AlF₃(s) in R-3c, etch reaction AlF3(s) + 2 pyridine(g) → AlF3(py)2(g) (py = pyridine)
functional: RPBE//r2SCAN+rVV10
remark: only r2SCAN+rVV10 has a lab check's verdict
overall energy of reaction per atom etched: -0.12 eV

ZrF₄ (β polymorph), (-111) surface, reaction Zr* + 4 F* + 2 SiBr4(g) → Zr vacancy + ZrF2Br2(g) + 2 SiFBr3(g) at a top Zr atom (originally bonded to 6 F), surface area of 1.80 nm² per cell
functional: RPBE//r2SCAN+rVV10
remark: r2SCAN+rVV10 missed its lab check on which materials etch
overall energy of reaction per atom etched: 0.08 eV

fluorinated bixbyite In₂O₃(111) with 3.4 F/nm², reaction In* + 3 F* + HNMe2(g) → In vacancy + InF2(NMe2)(g) + HF(g) at a top In atom (originally bonded to 3 O and 3 F), surface area of 1.78 nm² per cell
functional: RPBE//r2SCAN+rVV10
remark: r2SCAN+rVV10 missed its lab check on which materials etch
overall energy of reaction per atom etched: 4.32 eV

F-terminated m-ZrO₂(-111) (18.0 F nm⁻²), reaction Zr* + 4 F* + 2 CH3OH(g) → Zr vacancy + ZrF2(OCH3)2(g) + 2 HF(g) at a top Zr atom (originally bonded to already come out onto the surface, 6.4 Å from its site, and has 6 F), on a reconstructed surface, cell area 1.33 nm²
functional: r2SCAN+rVV10
remark: this method missed its lab check on which materials etch; the surface has many rebuilt forms, and lower ones may exist; the surface is metastable, as it has a lower form
overall energy of reaction per atom etched: 3.36 eV

(100) surface of β-ZrF₄ with one ZrF₄ unit added, reaction Zr* + 4 F* + 2 HCl(g) → ZrF2Cl2(g) + 2 HF(g) at the added Zr atom (originally bonded to 6 F), surface area of 1.54 nm² per cell
functional: rev-vdW-DF2//r2SCAN+rVV10
remark: r2SCAN+rVV10 missed its lab check on which materials etch
overall energy of reaction per atom etched: 1.79 eV

ZnCl₂(s) in Pna21, etch reaction ZnCl2(s) + pyridine(g) → ZnCl2(py)(g) (py = pyridine)
functional: rev-vdW-DF2//r2SCAN+rVV10
remark: only r2SCAN+rVV10 has a lab check's verdict
overall energy of reaction per atom etched: 0.27 eV

chlorinated monoclinic HfO2(-111), with 9.2 Cl per nm², reaction Hf* + 4 Cl* + 2 Htfac(g) → Hf vacancy + HfCl2(tfac)2(g) + 2 HCl(g) (tfac = trifluoroacetylacetonate) at a top Hf atom (originally bonded to 4 O and 3 Cl), 1.31 nm² cell
functional: ωB97M-V//r2SCAN+rVV10
remark: r2SCAN+rVV10 missed its lab check on which materials etch; includes the strain of a crowded layer; may include a rearrangement of the surface
overall energy of reaction per atom etched: 0.69 eV

LaF₃(0001) surface, reaction La* + 3 F* + 2 CO(g) → La vacancy + LaF3(CO)2(g) at a top La atom (originally bonded to 9 F), surface area of 1.33 nm² per cell
functional: HSE06-D3(BJ)//r2SCAN+rVV10
remark: not checked against measurements
overall energy of reaction per atom etched: 5.25 eV

fluorinated α-Al₂O₃(0001), θ(F) = 10.2 nm⁻², reaction Al* + 3 F* + 3 Sn(acac)2(g) → Al vacancy + Al(acac)3(g) + 3 SnF(acac)(g) at a top Al atom (originally bonded to 3 F and 3 O), on a reconstructed surface, cell area 1.37 nm²
functional: RPBE//r2SCAN+rVV10
remark: r2SCAN+rVV10 missed its lab check on which materials etch; the starting site has a lower form; the surface has many rebuilt forms, and lower ones may exist
overall energy of reaction per atom etched: 0.94 eV

bulk CoCl2 in R-3m, etch reaction CoCl2(s) + 2 CH3OH(g) → Co(OCH3)2(g) + 2 HCl(g)
functional: HSE06-D3(BJ)//r2SCAN+rVV10
remark: only r2SCAN+rVV10 has a lab check's verdict
overall energy of reaction per atom etched: 4.02 eV

CuCl₂(001) surface, reaction Cu* + 2 Cl* + 2 Hhfac(g) → Cu vacancy + Cu(hfac)2(g) + 2 HCl(g) at a top Cu atom (originally bonded to 4 Cl), surface area of 1.67 nm² per cell
functional: rev-vdW-DF2//r2SCAN+rVV10
remark: r2SCAN+rVV10 missed its lab check on which materials etch; a lower magnetic state may exist; its electronic state is in doubt
overall energy of reaction per atom etched: 2.48 eV

HfF₄(100) surface, reaction Hf* + 4 F* + 2 CF3COOH(g) → Hf vacancy + HfF2(CF3COO)2(g) + 2 HF(g) at a top Hf atom (originally bonded to 6 F), surface area of 1.52 nm² per cell
functional: RPBE//r2SCAN+rVV10
remark: r2SCAN+rVV10 missed its lab check on which materials etch
overall energy of reaction per atom etched: 1.65 eV

LiF(s) in Fm-3m, etch reaction LiF(s) + H2(g) → LiH(g) + HF(g)
functional: rev-vdW-DF2//r2SCAN+rVV10
remark: only r2SCAN+rVV10 has a lab check's verdict
overall energy of reaction per atom etched: 4.86 eV

surface-fluorinated β-Ga₂O₃(010), 11.6 F nm⁻², reaction Ga* + 3 F* + HNMe2(g) → Ga vacancy + GaF2(NMe2)(g) + HF(g) at a top Ga atom (originally bonded to 3 F and 2 O), surface area of 1.37 nm² per cell
functional: HSE06-D3(BJ)//r2SCAN+rVV10
remark: r2SCAN+rVV10 missed its lab check on which materials etch; the surface is metastable, as it has a lower form
overall energy of reaction per atom etched: 4.54 eV

PbF₂ (β polymorph), (111) surface, reaction Pb* + 2 F* + Si(CH3)3(OCH3)(g) → Pb vacancy + PbF(OCH3)(g) + SiF(CH3)3(g) at a top Pb atom (originally bonded to 7 F), surface area of 1.35 nm² per cell
functional: HSE06-D3(BJ)//r2SCAN+rVV10
remark: r2SCAN+rVV10 missed its lab check on which materials etch; the vacancy's form may be peculiar to r2SCAN+rVV10
overall energy of reaction per atom etched: 3.12 eV

MnCl₂(10-14) surface, reaction Mn* + 2 Cl* + PMe3(g) → Mn vacancy + MnCl2(PMe3)(g) at a top Mn atom (originally bonded to 5 Cl), surface area of 1.58 nm² per cell
functional: rev-vdW-DF2//r2SCAN+rVV10
remark: not checked against measurements
overall energy of reaction per atom etched: 1.25 eV

NiF₂(110) surface, reaction Ni* + 2 F* + CH4(g) → Ni vacancy + NiF(CH3)(g) + HF(g) at a top Ni atom (originally bonded to 5 F), surface area of 1.20 nm² per cell
functional: ωB97M-V//r2SCAN+rVV10
remark: r2SCAN+rVV10 missed its lab check on which materials etch
overall energy of reaction per atom etched: 6.86 eV

fivefold site on the (01-12) surface of GaF₃, reaction Ga* + 3 F* + 3 Hhfac(g) → Ga vacancy + Ga(hfac)3(g) + 3 HF(g) at a top Ga atom (originally bonded to 5 F), surface area of 2.01 nm² per cell
functional: RPBE//r2SCAN+rVV10
remark: r2SCAN+rVV10 missed its lab check on which materials etch
overall energy of reaction per atom etched: 1.91 eV

Cu(111) surface with an adatom, reaction Cu* + HBr(g) + PMe3(g) → CuBr(PMe3)(g) + 0.5 H2(g) at the added Cu atom (originally bonded to 3 Cu), surface area of 1.37 nm² per cell
functional: r2SCAN+rVV10
remark: not checked against measurements
overall energy of reaction per atom etched: -1.34 eV

bare wurtzite ZnO(10-10), reaction Zn* + 2 CH3COOH(g) → Zn vacancy holding 2 H + Zn(CH3COO)2(g) at a top Zn atom (originally bonded to 3 O), 1.34 nm² cell
functional: r2SCAN+rVV10
remark: this method missed its lab check on which materials etch
overall energy of reaction per atom etched: -0.36 eV

ZnF2(110), reaction Zn* + 2 F* + Hacac(g) → Zn vacancy + ZnF(acac)(g) + HF(g) at a top Zn atom (originally bonded to 5 F), 1.65 nm² cell
functional: rev-vdW-DF2//r2SCAN+rVV10
remark: r2SCAN+rVV10 missed its lab check on which materials etch
overall energy of reaction per atom etched: 2.71 eV

non-crystalline HfOF₂, reaction Hf* + 4 F* + 4 SiCl4(g) → Hf vacancy + HfCl4(g) + 4 SiFCl3(g) at a top Hf atom (originally bonded to 6 F), surface area of 1.39 nm² per cell
functional: HSE06-D3(BJ)//r2SCAN+rVV10
remark: r2SCAN+rVV10 missed its lab check on which materials etch; one site of one small amorphous model
overall energy of reaction per atom etched: 1.30 eV

SnO₂(s) in P42/mnm, etch reaction SnO2(s) + 4 CH3COOH(g) → Sn(CH3COO)4(g) + 2 H2O(g)
functional: ωB97M-V//r2SCAN+rVV10
remark: only r2SCAN+rVV10 has a lab check's verdict
overall energy of reaction per atom etched: 0.39 eV